compound	space group	system	method	remark	result
MgO₈Sb₄	P1̄, No. 2	-	r²SCAN	-	density ρ 5.660 g/cm3; mean distance to the closest neighbouring atom 2.037 Å; cell length a 6.031 Å; b 6.047 Å; unit-cell edge length c 6.491 Å; average distance from the Sb site to its 6 nearest neighbors 2.288 Å
Ni₂Ti	Fd3̄m, No. 227	+1.6% uniaxial strain along [001], other dimensions held	EAM (force field)	without LO-TO splitting	highest-frequency Γ mode without LO–TO splitting 393 1/cm